{"compound": "TaNbCN", "space_group": "Cm, no. 8", "system": "uniaxial [100] strain of -1.2%", "method": "PBE", "longest Nb–neighbour distance in the first coordination sphere [Å]": 2.276, "strain averaged over the two transverse directions [%]": 0.344}
{"compound": "TaNbAs2P2", "space_group": "Cm, no. 8", "system": "uniaxial [001] strain of +2%", "method": "PBEsol", "longest Nb–neighbour distance in the first coordination sphere [Å]": 3.285, "strain averaged over the two transverse directions [%]": -0.514}
{"compound": "HfNb3O8", "space_group": "Cmmm, no. 65", "system": "uniaxial [100] strain of -0.8%", "method": "PBEsol", "longest Nb–neighbour distance in the first coordination sphere [Å]": 2.077, "strain averaged over the two transverse directions [%]": 0.217}
{"compound": "HfTi2NbN4", "space_group": "Pmm2, no. 25", "system": "pressure: 1.5 GPa", "method": "PBE", "longest Nb–neighbour distance in the first coordination sphere [Å]": 2.271, "relative volume variation [%]": -0.544}
{"compound": "HfZrNb2O8", "space_group": "Pmm2, no. 25", "system": "+2.25% biaxial strain parallel to (001)", "method": "PBE", "longest Nb–neighbour distance in the first coordination sphere [Å]": 2.066, "strain component in the direction normal to (001) [%]": -1.050}
{"compound": "Nb3MoS8", "space_group": "Cm, no. 8", "system": "+1.2% biaxial strain parallel to (100)", "method": "PBE+D3(BJ)", "longest Nb–neighbour distance in the first coordination sphere [Å]": 2.492, "strain component in the direction normal to (100) [%]": -0.444}
{"compound": "B-Nb2O5", "system": "uniaxial [010] strain of +2%", "method": "PBE", "longest Nb–neighbour distance in the first coordination sphere [Å]": 2.246, "strain averaged over the two transverse directions [%]": -0.535}
{"compound": "ordered Ta0.25Nb0.75N", "space_group": "Imm2, no. 44", "system": "+1.2% biaxial strain parallel to (001)", "method": "PBEsol", "longest Nb–neighbour distance in the first coordination sphere [Å]": 2.218, "strain component in the direction normal to (001) [%]": -0.744}
{"compound": "TaNb2C3", "space_group": "Immm", "system": "-3.6% biaxial strain in the (100) plane", "method": "PBE", "longest Nb–neighbour distance in the first coordination sphere [Å]": 2.237, "strain component in the direction normal to (100) [%]": 2.452}
{"compound": "TaNbSe5", "space_group": "Cmcm", "system": "at 3 GPa", "method": "r2SCAN", "longest Nb–neighbour distance in the first coordination sphere [Å]": 2.453, "relative volume variation [%]": -6.684}
{"compound": "NbPtS4", "space_group": "P2/m, no. 10", "system": "pressure: 2 GPa", "method": "PBE+D3(BJ)", "longest Nb–neighbour distance in the first coordination sphere [Å]": 2.478, "relative volume variation [%]": -4.281}
{"compound": "K2TaNbO6", "space_group": "Amm2, no. 38", "system": "+1.5% biaxial strain parallel to (001)", "method": "PBEsol", "longest Nb–neighbour distance in the first coordination sphere [Å]": 2.023, "strain component in the direction normal to (001) [%]": -1.035}
{"compound": "YNbO4", "space_group": "P2_1/c, no. 14", "system": "-1% biaxial strain parallel to (100)", "method": "PBEsol", "longest Nb–neighbour distance in the first coordination sphere [Å]": 2.025, "strain component in the direction normal to (100) [%]": 0.870}
{"compound": "Ta3NbTi2C6", "space_group": "Pm", "system": "+1.5% biaxial strain in the (001) plane", "method": "PBE", "longest Nb–neighbour distance in the first coordination sphere [Å]": 2.289, "strain component in the direction normal to (001) [%]": -0.910}
{"compound": "NbS2Cl2", "space_group": "C2/m, no. 12", "system": "uniaxial [001] strain of -2.4%", "method": "PBE+D3(BJ)", "longest Nb–neighbour distance in the first coordination sphere [Å]": 2.876, "strain averaged over the two transverse directions [%]": 0.429}
{"compound": "NiNb2S5", "space_group": "Cmcm, no. 63", "system": "-0.75% biaxial strain parallel to (010)", "method": "PBE+D3(BJ)", "longest Nb–neighbour distance in the first coordination sphere [Å]": 2.736, "strain component in the direction normal to (010) [%]": 0.546}
{"compound": "K3TaNb2O9", "space_group": "Cmmm, no. 65", "method": "PBEsol", "longest Nb–neighbour distance in the first coordination sphere [Å]": 1.994}
{"compound": "TiW2NbC4", "space_group": "Pmm2", "system": "at 5 GPa", "method": "r2SCAN", "longest Nb–neighbour distance in the first coordination sphere [Å]": 2.259, "relative volume variation [%]": -1.592}
{"compound": "TaNbP2", "space_group": "Imm2", "system": "+1% biaxial strain in the (001) plane", "method": "r2SCAN", "longest Nb–neighbour distance in the first coordination sphere [Å]": 2.556, "strain component in the direction normal to (001) [%]": -0.831}
{"compound": "TiTa2NbO8", "space_group": "Immm, no. 71", "method": "r2SCAN", "longest Nb–neighbour distance in the first coordination sphere [Å]": 2.053}
{"compound": "Y2TaNbO8", "space_group": "C2", "system": "+2.25% biaxial strain in the (010) plane", "method": "PBE", "longest Nb–neighbour distance in the first coordination sphere [Å]": 1.941, "strain component in the direction normal to (010) [%]": -1.566}
{"compound": "TaNbO5", "space_group": "Pm, no. 6", "system": "+2% biaxial strain parallel to (010)", "method": "PBE", "longest Nb–neighbour distance in the first coordination sphere [Å]": 2.367, "strain component in the direction normal to (010) [%]": -0.745}
{"compound": "NbW2Mo2", "space_group": "Cm, no. 8", "system": "+3.6% biaxial strain parallel to (001)", "method": "r2SCAN", "longest Nb–neighbour distance in the first coordination sphere [Å]": 2.873, "strain component in the direction normal to (001) [%]": -2.972}
{"compound": "Nb3TiO8", "space_group": "P2/m, no. 10", "system": "uniaxial [001] strain of +1.5%", "method": "PBEsol", "longest Nb–neighbour distance in the first coordination sphere [Å]": 2.063, "strain averaged over the two transverse directions [%]": -0.620}